[r2SCAN] cubic yttrium oxide (No. 206), native O interstitial, defect charge of +2 (remark: such values missed their lab check, which had only other elements): Y 3d binding energy shift relative to defect-free bulk in the initial-state approximation (single atom 2.3 Å from the defect centre) = 0.75 eV, Y 3d binding energy shift relative to defect-free bulk in the initial-state approximation (single atom 2.5 Å from the defect centre) = 0.81 eV, Y 3d binding energy shift relative to defect-free bulk in the initial-state approximation (single atom 2.9 Å from the defect centre) = 0.75 eV, Y 3d binding energy shift relative to defect-free bulk in the initial-state approximation (single atom 3.4 Å from the defect centre) = 0.58 eV, initial-state Y 3d core-level binding-energy shift relative to the perfect crystal (single atom 3.6 Å from the defect center, lower value of the 2 inequivalent sites at that distance) = 0.52 eV, initial-state Y 3d core-level binding energy shift relative to the pristine crystal for an atom 3.6 Å from the defect center (higher value of 2 inequivalent site types at that distance) = 0.63 eV